{"compound": "Cu4Au3Zn4", "space_group": "Immm", "method": "r²SCAN", "elastic constant (C11) [GPa]": 163, "elastic constant (C12) [GPa]": 142, "elastic constant (C13) [GPa]": 116, "elastic constant (C22) [GPa]": 142, "elastic constant (C23) [GPa]": 130, "elastic constant (C33) [GPa]": 200}
{"compound": "IrTe6I3", "space_group": "R-3c, No. 167", "method": "r²SCAN+rVV10", "elastic constant (C11) [GPa]": 29.2, "elastic constant (C12) [GPa]": 10.0, "elastic constant (C13) [GPa]": 12.9, "elastic constant (C33) [GPa]": 64.9, "elastic constant (C44) [GPa]": 11.4, "elastic constant (C14) [GPa]": 6.7}
{"compound": "Cu2PuO2(PO4)2", "space_group": "C2/m", "method": "r²SCAN", "elastic constant (C44) [GPa]": 33.7, "elastic constant (C55) [GPa]": 24.5, "elastic constant (C66) [GPa]": 52.5, "elastic constant (C15) [GPa]": -12.9, "elastic constant (C25) [GPa]": -25.4, "elastic constant (C35) [GPa]": -39.4}
{"compound": "BaLaB12", "space_group": "Fm-3m, No. 225", "method": "r²SCAN", "elastic constant (C11) [GPa]": 454, "elastic constant (C12) [GPa]": 23.4, "elastic constant (C44) [GPa]": 110}
{"compound": "ordered BaTe0.8Se0.2", "space_group": "Immm, No. 71", "method": "r²SCAN+rVV10", "elastic constant (C11) [GPa]": 58.5, "elastic constant (C12) [GPa]": 9.6, "elastic constant (C13) [GPa]": 33.2, "elastic constant (C22) [GPa]": 81.0, "elastic constant (C23) [GPa]": 9.5, "elastic constant (C33) [GPa]": 58.6}
{"compound": "CaScAu2Si2", "space_group": "P-6m2, No. 187", "method": "r²SCAN", "elastic constant (C11) [GPa]": 208, "elastic constant (C12) [GPa]": 78.4, "elastic constant (C13) [GPa]": 51.6, "elastic constant (C33) [GPa]": 93.6, "elastic constant (C44) [GPa]": 53.4}
{"compound": "strontium amide", "space_group": "P21/c, No. 14", "method": "r²SCAN", "elastic constant (C11) [GPa]": 33.3, "elastic constant (C12) [GPa]": 18.6, "elastic constant (C13) [GPa]": 19.4, "elastic constant (C22) [GPa]": 42.0, "elastic constant (C23) [GPa]": 29.7, "elastic constant (C33) [GPa]": 32.3}
{"compound": "IrGe4", "space_group": "Ccce", "method": "r²SCAN", "elastic constant (C11) [GPa]": 255, "elastic constant (C12) [GPa]": 71.4, "elastic constant (C13) [GPa]": 40.1, "elastic constant (C22) [GPa]": 156, "elastic constant (C23) [GPa]": 64.7, "elastic constant (C33) [GPa]": 233}
{"compound": "rubidium disulfide", "space_group": "Immm, No. 71", "method": "r²SCAN+rVV10", "elastic constant (C11) [GPa]": 23.5, "elastic constant (C12) [GPa]": 12.0, "elastic constant (C13) [GPa]": 10.8, "elastic constant (C22) [GPa]": 24.0, "elastic constant (C23) [GPa]": 17.7, "elastic constant (C33) [GPa]": 30.0}
{"compound": "CoNi2Al3", "space_group": "P4/mmm", "method": "r²SCAN", "elastic constant (C11) [GPa]": 248, "elastic constant (C12) [GPa]": 152, "elastic constant (C13) [GPa]": 129, "elastic constant (C33) [GPa]": 280, "elastic constant (C44) [GPa]": 138, "elastic constant (C66) [GPa]": 144}
{"compound": "Ca2Ni2GeSi", "space_group": "P4mm", "method": "r²SCAN", "elastic constant (C11) [GPa]": 148, "elastic constant (C12) [GPa]": 26.1, "elastic constant (C13) [GPa]": 44.0, "elastic constant (C33) [GPa]": 88.8, "elastic constant (C44) [GPa]": 38.8, "elastic constant (C66) [GPa]": 40.9}
{"compound": "Ni3Pd3Sn2", "space_group": "Pmmm, No. 47", "method": "r²SCAN", "elastic constant (C44) [GPa]": 83.0, "elastic constant (C55) [GPa]": 93.4, "elastic constant (C66) [GPa]": 80.6}
{"compound": "C20H32CdN4O6S2", "space_group": "P-1, No. 2", "method": "r²SCAN+rVV10", "elastic constant (C24) [GPa]": 5.2, "elastic constant (C25) [GPa]": 1.4, "elastic constant (C26) [GPa]": 2.2, "elastic constant (C34) [GPa]": 9.2, "elastic constant (C35) [GPa]": -1.0, "elastic constant (C36) [GPa]": 3.2}
{"compound": "LaNiIrAs2", "space_group": "P4/nmm, No. 129", "method": "r²SCAN", "elastic constant (C11) [GPa]": 222, "elastic constant (C12) [GPa]": 99.6, "elastic constant (C13) [GPa]": 108, "elastic constant (C33) [GPa]": 231, "elastic constant (C44) [GPa]": 90.3, "elastic constant (C66) [GPa]": 82.9}
{"compound": "BaLaPd2Zn2", "space_group": "P-3m1, No. 164", "method": "r²SCAN", "elastic constant (C11) [GPa]": 81.0, "elastic constant (C12) [GPa]": 69.0, "elastic constant (C13) [GPa]": 42.3, "elastic constant (C33) [GPa]": 63.4, "elastic constant (C44) [GPa]": 15.4, "elastic constant (C14) [GPa]": 0.0}
{"compound": "Nb4Rh3Pt2", "space_group": "C2/m, No. 12", "method": "r²SCAN", "elastic constant (C44) [GPa]": 139, "elastic constant (C55) [GPa]": 95.9, "elastic constant (C66) [GPa]": 129, "elastic constant (C15) [GPa]": 11.7, "elastic constant (C25) [GPa]": 3.2, "elastic constant (C35) [GPa]": -29.2}
{"compound": "C10H8N2O7P2Sn3", "space_group": "P-1", "method": "r²SCAN+rVV10", "elastic constant (C24) [GPa]": 4.0, "elastic constant (C25) [GPa]": -1.8, "elastic constant (C26) [GPa]": 3.2, "elastic constant (C34) [GPa]": -3.1, "elastic constant (C35) [GPa]": -1.8, "elastic constant (C36) [GPa]": -1.3}
{"compound": "Sc3Zn7Al2", "space_group": "R-3m, No. 166", "method": "r²SCAN", "elastic constant (C11) [GPa]": 163, "elastic constant (C12) [GPa]": 56.9, "elastic constant (C13) [GPa]": 54.1, "elastic constant (C33) [GPa]": 175, "elastic constant (C44) [GPa]": 58.3, "elastic constant (C14) [GPa]": -1.2}
{"compound": "molybdenum trichloride", "space_group": "P-31c, No. 163", "method": "r²SCAN+U+rVV10", "elastic constant (C11) [GPa]": 49.5, "elastic constant (C12) [GPa]": 12.5, "elastic constant (C13) [GPa]": 7.9, "elastic constant (C33) [GPa]": 26.0, "elastic constant (C44) [GPa]": 6.7, "elastic constant (C15) [GPa]": -2.6}
{"compound": "CaAu2Sn", "space_group": "Fm-3m, No. 225", "method": "r²SCAN", "elastic constant (C11) [GPa]": 83.8, "elastic constant (C12) [GPa]": 67.8, "elastic constant (C44) [GPa]": 23.0}
{"compound": "Ti3Ag", "space_group": "P4/nmm, No. 129", "method": "r²SCAN", "elastic constant (C11) [GPa]": 185, "elastic constant (C12) [GPa]": 58.3, "elastic constant (C13) [GPa]": 92.0, "elastic constant (C33) [GPa]": 150, "elastic constant (C44) [GPa]": 62.1, "elastic constant (C66) [GPa]": 14.2}
{"compound": "CoZr2S4", "space_group": "Cm, No. 8", "method": "r²SCAN", "elastic constant (C44) [GPa]": 49.5, "elastic constant (C55) [GPa]": 48.2, "elastic constant (C66) [GPa]": 23.2, "elastic constant (C15) [GPa]": -4.0, "elastic constant (C25) [GPa]": 2.4, "elastic constant (C35) [GPa]": -16.4}
{"compound": "C8H8ClN3S", "space_group": "P-1", "method": "r²SCAN+rVV10", "elastic constant (C45) [GPa]": -2.1, "elastic constant (C46) [GPa]": -0.1, "elastic constant (C56) [GPa]": 4.0}
{"compound": "ordered ZnGa0.5Al0.5", "space_group": "Pmma, No. 51", "method": "r²SCAN", "elastic constant (C44) [GPa]": 16.9, "elastic constant (C55) [GPa]": 27.0, "elastic constant (C66) [GPa]": 19.6}
{"compound": "Zr2Zn2Ga", "space_group": "Cmmm, No. 65", "method": "r²SCAN", "elastic constant (C44) [GPa]": 58.2, "elastic constant (C55) [GPa]": 87.5, "elastic constant (C66) [GPa]": 88.6}
{"compound": "Sc5Co2Au", "space_group": "I4/mcm", "method": "r²SCAN", "elastic constant (C11) [GPa]": 105, "elastic constant (C12) [GPa]": 97.8, "elastic constant (C13) [GPa]": 75.7, "elastic constant (C33) [GPa]": 82.3, "elastic constant (C44) [GPa]": 23.3, "elastic constant (C66) [GPa]": 28.3}
{"compound": "Zr4CO", "space_group": "Pnc2, No. 30", "method": "r²SCAN", "elastic constant (C44) [GPa]": 65.1, "elastic constant (C55) [GPa]": 66.4, "elastic constant (C66) [GPa]": 74.1}
{"compound": "PrCuGa3", "space_group": "I4mm, No. 107", "method": "r²SCAN", "elastic constant (C11) [GPa]": 149, "elastic constant (C12) [GPa]": 43.9, "elastic constant (C13) [GPa]": 71.4, "elastic constant (C33) [GPa]": 140, "elastic constant (C44) [GPa]": 60.6, "elastic constant (C66) [GPa]": 55.7}
{"compound": "Y2NiCu", "space_group": "Amm2, No. 38", "method": "r²SCAN", "elastic constant (C44) [GPa]": 24.1, "elastic constant (C55) [GPa]": 31.4, "elastic constant (C66) [GPa]": 30.7}
{"compound": "monazite-type CaSO4", "space_group": "P21/c", "method": "r²SCAN", "elastic constant (C44) [GPa]": 39.2, "elastic constant (C55) [GPa]": 35.6, "elastic constant (C66) [GPa]": 36.3, "elastic constant (C15) [GPa]": 1.4, "elastic constant (C25) [GPa]": -9.6, "elastic constant (C35) [GPa]": -10.9}
{"compound": "CaFe6As4", "space_group": "P-6m2, No. 187", "method": "r²SCAN", "elastic constant (C11) [GPa]": 160, "elastic constant (C12) [GPa]": 39.3, "elastic constant (C13) [GPa]": 42.2, "elastic constant (C33) [GPa]": 167, "elastic constant (C44) [GPa]": 48.3}
{"compound": "K3CoO2", "space_group": "Pnma, No. 62", "method": "r²SCAN", "elastic constant (C44) [GPa]": 9.7, "elastic constant (C55) [GPa]": 9.7, "elastic constant (C66) [GPa]": 14.1}